Computed values

When the gas-phase ion-pair formation e⁻ + TiCl2(NH2) → TiCl(NH2)⁺ + Cl⁻ + e⁻ is calculated with r2SCAN-D4//ωB97X-D3(BJ) (remark: not checked against measurements), the thermochemical threshold at 0 K is 8.51 eV.
When the gas-phase dissociative electron attachment e⁻ + SiEt3Cl → SiEt2Cl + C2H5⁻ is calculated with r2SCAN-D4//ωB97X-D3(BJ) (remark: not checked against measurements), the thermochemical threshold at 0 K is 3.87 eV.
When the gas-phase dissociative ionization e⁻ + BMe3(AsH3) → BMe3 + AsH3⁺ + 2 e⁻ is calculated with r2SCAN-D4//ωB97X-D3(BJ) (remark: not checked against measurements), the thermochemical threshold at 0 K is 9.76 eV.
We ran ωB97M-V//ωB97X-D3(BJ) on the gas-phase EI fragmentation AlI<sub>3</sub> + e⁻ → [AlI<sub>2</sub>]⁺ + I + 2e⁻ (remark: not checked against measurements) and found that its thermochemical threshold at 0 K is 10.45 eV.
When the gas-phase dissociative ionization e⁻ + AlH3(NHMe2) → AlH2(NHMe2)⁺ + H + 2 e⁻ is calculated with PBE0-D3(BJ)//ωB97X-D3(BJ) (remark: not checked against measurements), the thermochemical threshold at 0 K is 8.93 eV.
When dissociative electron attachment to gas-phase La(OH)<sub>2</sub> forming OH⁻ and La(OH) is calculated with ωB97M-V//ωB97X-D3(BJ) (remark: not checked against measurements), the thermochemical threshold at 0 K is 3.42 eV.
When the gas-phase ion-pair formation e⁻ + MoClBr → MoCl⁺ + Br⁻ + e⁻ is calculated with ωB97M-V//ωB97X-D3(BJ) (remark: not checked against measurements), the thermochemical threshold at 0 K is 8.02 eV.
We ran r2SCAN-D4//ωB97X-D3(BJ) on the gas-phase ion-pair formation e⁻ + BEtCl2 → BEtCl⁺ + Cl⁻ + e⁻ (remark: not checked against measurements) and found that its thermochemical threshold at 0 K is 8.21 eV.